Computed values

compound, symmetry, functional, result
Ni14ZnGa, Amm2, DFT (r2SCAN), volume magnetization μ_0M 0.57 T; spin polarization at E_F -69 %
LaAuGa3, I-4m2, DFT (r2SCAN), ρ_calc 8.92 g/cm³